Crystal  Symmetry  System  Method  Remark  Result
HN(CH3)2 on Si-terminated TaSi2(10-12)  -  -  RPBE//rev-vdW-DF2  the same calculation in rev-vdW-DF2 missed its lab check on binding energies  harmonic free energy of adsorption at 10 Pa (200 °C) 0.80 eV; harmonic free energy of adsorption at 10 Pa (300 °C) 1.04 eV; harmonic free energy of adsorption at 10 Pa (400 °C) 1.29 eV
single Ir atom on free-standing graphene with a mono-H-terminated divacancy (4 rim atoms, one H each)  -  at the highest point of the minimum-energy path through the sheet  r2SCAN+rVV10  -  distance from the sheet's mid-plane 0.50 Å; Bader charge of Ir 0.46 e; Hirshfeld moment of Ir 0.35 μB; net spin moment 1 μB; shortest Ir-H distance 1.88 Å; shortest Ir-C distance 2.08 Å
gas-phase reaction TiBr(NMe2)3 → Ti(NMe2)3 + Br  -  -  a collision-limit estimate on ωB97M-V//PBE0-D3(BJ)  not checked against measurements; unsure, as CCSD(T) disagrees  log10 of an upper bound on the high-pressure rate constant in s⁻¹ (200 °C) -26.2; log10 of an upper bound on the high-pressure rate constant in s⁻¹ (300 °C) -18.7; log10 of an upper bound on the high-pressure rate constant in s⁻¹ (400 °C) -13.4
RuO4 on Si(111) whose top Si atoms each carry one H  -  coverage 0.87 per nm², reacted: split into Ru (on Si), 2 × OH (with H from the surface, on Si) and 2 × O (on Si), 4 Ru-O bonds opened  r2SCAN+rVV10  not checked against measurements; other products may be lower  reactive adsorption energy from the gas (negative if exothermic) -5.27 eV
F impurity at the coincidence interface of (111)-oriented Ir and (0001)-oriented Ti  -  preferred site, one solute per 1.02 nm², interface cell of 16:13 surface cells, relative rotation 13.9°, strain applied to Ti 2.7% and 2.7%  r²SCAN  an idealized interface, with no sites tried inside the Ti; the interface's composition is only metastable; a lower structure may exist; a lower, rearranged form isn't counted  shortest F-Ti distance from the solute 2.01 Å; Hirshfeld magnetic moment of the F solute 0.00 μB; Voronoi volume of the F solute 12.2 Å³
amorphous HfO2 surface with an OH density of 6.7 nm⁻²  -  reaction O-H* + Hf(MeCp)2Me(OMe) → O-Hf(MeCp)2(OMe)* + CH4 (Hf(MeCp)2Me(OMe) = methoxo(methyl)bis(methylcyclopentadienyl)hafnium) at a full inhibitor layer of (dimethylamino)trimethylsilane (bound by SiMe3(NMe2) + H* → SiC3H9* + C2H7N; 2.5 per nm²), cell footprint 1.19 nm², gas pressure set to 10 Pa  transition-state theory on rev-vdW-DF2//r2SCAN+rVV10  not checked against measurements; a spectator ligand has slipped on or left its metal; one patch of a glass that a learned potential made; with estimated vibrations  log10 of the rate constant of the reaction from the adsorbed state in s⁻¹ (250 °C) -14.1
an isolated pair of neutral Cu and Ba atoms  -  lowest electronic state found, classical scattering by the repulsive part of the potential, by centre-of-mass energy  scalar-relativistic PBE0  not checked against measurements  momentum-transfer cross section (at 100 eV) 4.37 Å²; momentum-transfer cross section (at 300 eV) 2.80 Å²; momentum-transfer cross section (at 1000 eV) 1.59 Å²; momentum-transfer cross section (at 3000 eV) 0.845 Å²
amorphous SiO2 with 2.1 OSiMe3 and 2.1 OH per nm²  -  etch step (*O)3Si(OH) + H2O(g) → (*O)2Si(OH)2 + *OH (H2O breaking the Si-O back bond), at the Si that starts bonded to O at 1.60, O at 1.61, O at 1.62 and O at 1.65 Å, whose 1.65 Å bond breaks, 1.45 nm² cell  rev-vdW-DF2//r2SCAN+rVV10  not checked against measurements; one patch of a glass that a learned potential made; one site of one small amorphous model  adsorption energy before reaction (negative if bound) -0.51 eV; reaction energy (from the separated reactants to the product) -0.06 eV; reaction energy (from the separated reactants to the product, at the best site found) -0.13 eV
amorphous In-Ga-Zn oxide (In:Ga:Zn = 1:2:1)  -  O atom (bonded to 3 Ga; 3.04 Å from the defect) at interstitial H (charge +1; as a hydroxyl; nearest metals Zn at 2.5 Å, Zn at 2.5 Å, Zn at 2.5 Å, Ga at 3.2 Å and Ga at 3.2 Å)  r²SCAN  such values missed their lab check; a learned potential made the glass  quadrupole coupling C_Q of ¹⁷O 5.61 MHz; field-gradient asymmetry η 0.37
a single F adatom on graphene  -  -  rev-vdW-DF2  the same calculation in r2SCAN+rVV10 missed its lab check on barriers  hopping diffusion barrier in the easiest direction 0.238 eV
Ge  Fd-3m, no. 227  ordered Si-for-Ge substitution (1 per 2 Ge sites), charge-neutral GeSi cell with F-43m symmetry, under [111] uniaxial tensile stress, remaining stresses zero  r²SCAN  -  true tensile stress (at 15% tensile strain) 17.5 GPa; true tensile stress (at 17.5% tensile strain) 17.9 GPa; true tensile stress (at 20% tensile strain) 17.7 GPa; true tensile stress (at 22.5% tensile strain) 16.7 GPa
gas-phase dissociative electron attachment e⁻ + TaCl4(OiPr) → TaCl4 + OiPr⁻  -  -  PBE0-D3(BJ)//ωB97X-D3(BJ)  not checked against measurements  thermochemical threshold energy at 0 K 2.47 eV
vacant O site near the amorphous HfO2/monolayer WSe2 interface  -  site with bonds to 3 Hf in the amorphous HfO2 layer, 2.0 Å from interface 2, EF at the top of the monolayer WSe2 valence band, with respect to O2 molecules  HISS  one site in one model; a lower structure may be missing; not checked against measurements  formation energy (charge +2) 2.65 eV
wz-AlN:Ca,Ge with 12.5% Ca and 12.5% Ge as percentages of all cation sites  -  cell and ions relaxed to zero stress, single Al36Ca6Ge6N48 SQS cell  DFT-LDA  -  longitudinal sound speed along c at open circuit 9.47 km/s
a-InGaZnO (In:Ga:Zn = 1:4:1)  -  13 non-hydroxyl O atoms (those within 4 Å of the defect) at interstitial H (charge -1; as a hydroxyl; nearest metals Ga at 2.4 Å, Ga at 2.4 Å, Ga at 2.5 Å, In at 2.7 Å and In at 2.9 Å)  r²SCAN  not checked against measurements; a learned potential made the glass; metals trap two of the electrons, and in HSE06 such forms are almost never as stable as charge +1; includes a lasting rearrangement of the glass; without the cell's charged background, about 0.2 eV higher per unit of positive charge  mean initial-state O 1s binding-energy shift (relative to the same atoms without the defect) -0.14 eV
bare Cu(111) surface  -  reaction Hf(NEtMe)4 → Hf(NEtMe)3* + NEtMe* (Hf(NEtMe)4 = tetrakis(ethylmethylamido)hafnium) at a full inhibitor layer of butanethiol (bound by BuSH → C4H9S* + ½ H2; 6.1 per nm²), less one molecule per cell,, cell footprint 1.48 nm², gas pressure set to 10 Pa  transition-state theory on optB88-vdW//r2SCAN+rVV10  not checked against measurements; a surface atom is drawn up, over an unknown barrier; from a constrained structure, not a true saddle; the final products' energy is unknown; with estimated vibrations  log10 of the net rate per site in s⁻¹, ignoring competing reactions (150 °C) -35.7; log10 of the net rate per site in s⁻¹, ignoring competing reactions (250 °C) -30.0; log10 of the net rate per site in s⁻¹, ignoring competing reactions (350 °C) -26.1
amorphous Ga-Zn mixed oxide with a molar Ga-to-Zn ratio of 1:1  -  O atom (bonded to 1 Ga and 2 Zn at 1.86 to 1.93 Å), quenched structure 2, no defects  r2SCAN with semicore states  such values missed their lab check; a learned potential made the glass  quadrupole coupling C_Q of ¹⁷O 4.69 MHz
the reaction Mo(acac)2* → Mo(acac)* + acac* on Mo(110)  -  acac: acetylacetonate  rev-vdW-DF2  this method missed its lab check; only an estimate, as no saddle converged  activation barrier from the adsorbed reactant 1.87 eV
low-density non-crystalline InGaZnO4 (mass density 4.75 g/cm³)  -  O atom (bonded to 3 In and 1 Ga at 1.87 to 2.38 Å), quenched structure 4, no defects  HSE06 on r2SCAN geometries  such values missed their lab check; a learned potential made the glass  quadrupole coupling C_Q of ¹⁷O -2.81 MHz
polar dissociation of an isolated MoBr2(CO) molecule to MoBr2⁻ and CO⁺ by electron impact  -  -  r2SCAN-D4//ωB97X-D3(BJ)  not checked against measurements  thermochemical threshold energy at 0 K 12.63 eV
a-InGaZnO (In:Ga:Zn = 2:1:1)  -  O atom (bonded to 3 In and 1 Ga; 2.49 Å from the defect) at interstitial H (charge +1; as a hydroxyl; nearest metals In at 2.4 Å, In at 2.5 Å, Ga at 2.6 Å, In at 2.8 Å and In at 3.0 Å)  LAK on r2SCAN geometries  such values missed their lab check; a learned potential made the glass  quadrupole coupling C_Q of ¹⁷O -3.28 MHz
SrPd5 intermetallic  P6/mmm, no. 191  after r2SCAN structural relaxation  GGA-PBEsol  -  product ρλ of resistivity and mean free path (constant mean free path, along a) 12.6 ×10⁻¹⁶ Ω m²; product ρλ of resistivity and mean free path (constant mean free path, along c) 7.16 ×10⁻¹⁶ Ω m²; product ρλ of resistivity and mean free path (constant mean free path, from the conductivity's mean over directions) 10.0 ×10⁻¹⁶ Ω m²
technetium–iodine neutral-atom pair in isolation  -  lowest-energy spin-unrestricted solution found  scalar-relativistic r2SCAN  -  net number of unpaired spins (0.35 Å apart) 0.00; net number of unpaired spins (0.4 Å apart) 4; net number of unpaired spins (0.45 Å apart) 4; net number of unpaired spins (0.5 Å apart) 4; net number of unpaired spins (0.6 Å apart) 2; net number of unpaired spins (0.7 Å apart) 2
the gas-phase reaction Ga(acnac)3 → Ga(acnac)2 + acnac  -  acnac: 4-methylamino-3-penten-2-onato  a collision-limit estimate on ωB97M-V//PBE0-D3(BJ)  not checked against measurements; the program warned about an electronic state  log10 of an upper bound on the high-pressure rate constant in s⁻¹ (200 °C) -22.1; log10 of an upper bound on the high-pressure rate constant in s⁻¹ (300 °C) -14.4; log10 of an upper bound on the high-pressure rate constant in s⁻¹ (400 °C) -8.9
layered hexagonal (held flat) AlN with Lu on 8.33% of the cation sites  -  clamped to the wurtzite phase's (0001) plane at 0% biaxial strain, one quasi-random Al44Lu4N48 cell  r2SCAN+rVV10  not checked against measurements  energy relative to the wurtzite film 402.0 meV per formula unit
the reaction CH3C(C)C(CH3)O* + O* → CH3C(C)C(CH2)O* + OH* on Ru(0001)  -  -  r2SCAN+rVV10//rev-vdW-DF2  not checked against measurements  reaction energy (each species adsorbed separately) 0.46 eV
polar orthorhombic (Pca21) HfO2 with Mo on 12.5% of the cation sites and compensating vacancies on 6.25% of the cation sites  -  stress-free, one quasi-random Hf26Mo4O64 cell, single domain, axis 1 the long one and 3 along the polarization as counted from fluorite  GGA-PBEsol  not checked against measurements; uncertain, as one strain is very soft  piezoelectric constant d31 -11.1 pm/V; piezoelectric constant d32 -4.4 pm/V; piezoelectric constant d15 -13.8 pm/V; piezoelectric constant d24 10.2 pm/V
argutite (GeO2)  -  Cu replacing Ge (Cu_Ge), charge -1, spin 1, about D2h symmetry, nucleus: O with 2 Ge at 1.84 to 1.86 Å and 1 Cu at 1.94 Å, 1.94 Å from the atom with the most spin, mean of 4 alike  HSE  -  isotropic ¹⁷O hyperfine coupling a -33.4 MHz; axial ¹⁷O hyperfine coupling b (A∥ = a + 2b) -12.4 MHz; quadrupole coupling eQVzz/h of ¹⁷O 8.32 MHz; field-gradient asymmetry η 0.33; net spin on the atom (in its Voronoi cell) 0.135 electrons; net s spin on the atom (in its PAW sphere) 0.009 electrons
gas-phase reaction Al(CH3CH(CH2)CH3)2(Me-amd) → Al(CH3NC(CH2)NCH3)(CH3CH(CH2)CH3) + CH3CH(CH3)CH3  -  Me-amd: N,N'-dimethylacetamidinate  PBE0-D3(BJ)  not checked against measurements  reaction enthalpy at 298 K 133.7 kJ/mol; reaction entropy at 298 K and 1 bar 151 J/(mol K)
wz-GaN with a cation-site Sb concentration of 8.33%  -  cell and ions relaxed to zero stress, one Ga44Sb4N48 SQS cell, single ferroelectric domain  r2SCAN+rVV10  this method missed its lab check  piezoelectric constant d33 0.5 pm/V; piezoelectric constant d31 -0.1 pm/V; piezoelectric constant d15 -3.2 pm/V; piezoelectric constant d33,f of a clamped film (along c) 0.45 pm/V
β-Si3N4(0001) with 6.0 OH and 6.0 NH per nm²  -  reaction O-H* + Hf(NO3)4 → O-Hf(NO3)3* + HNO3, 1.50 nm² cell, gas at 10 Pa  transition-state theory on r2SCAN+rVV10  this method missed its lab check on sticking probabilities; includes a surface proton's move; the slab has a lower form  Arrhenius activation energy of the reaction from the adsorbed state (250 °C) 0.98 eV; log10 of the prefactor of the reaction from the adsorbed state in s⁻¹ (250 °C) 12.1; log10 of the rate constant of the reaction from the adsorbed state in s⁻¹ (250 °C) 2.7
polar orthorhombic (Pca21) Hf0.5Zr0.5O2 with Si on 6.25% of the cation sites  -  (001) film at -3% biaxial strain, one quasi-random Hf15Zr15Si2O64 cell, uniform polarization reversal with oxygen crossing the cation planes, through Pbcm  r2SCAN+rVV10  not checked against measurements  switching barrier 134.8 meV per formula unit; energy of the reversed state relative to the start, with the dopants left in place 14.4 meV per formula unit; spontaneous polarization (half the charge switched along c) 73.3 μC/cm²